Calculated properties

r2SCAN+rVV10 predicts that the etch step (*Si)Si(OH)3 + HF(g) → *SiH + SiF(OH)3(g) (HF breaking the last Si-Si back bond; once the site has reacted with 2 H2O) on Si(110), with one H on each top Si atom (1.25 nm² cell) has a change in outward dipole moment per cell from the initial surface to the transition state of -0.11 e Å, a Hirshfeld partial charge on the reacting fluorine in the transition state of -0.11 e and a Hirshfeld partial charge on the reacting hydrogen in the transition state of 0.07 e.